At the r²SCAN level, Ra<sub>2</sub>SO (Imm2, #44) shows a relative permittivity ε<sub>r</sub> (electronic contribution, averaged over directions) of 4.334 and a mean long-wavelength refractive index of 2.082.
At the GGA-PBEsol level, ordered Sr<sub>0.5</sub>Ca<sub>0.5</sub>HfO<sub>3</sub> (Imm2, #44) shows a relative permittivity ε<sub>r</sub> (electronic contribution, averaged over directions) of 4.469 and a mean long-wavelength refractive index of 2.114.
At the GGA-PBEsol level, La<sub>2</sub>Se<sub>2</sub>Po (C2/m, #12) shows a relative permittivity ε<sub>r</sub> (electronic contribution, averaged over directions) of 8.998 and a mean long-wavelength refractive index of 3.000.
At the r²SCAN level, RbVOBr3Cl (P1) (remark: doubtful) shows a relative permittivity ε<sub>r</sub> (electronic contribution, averaged over directions) of 3.769 and a mean long-wavelength refractive index of 1.942.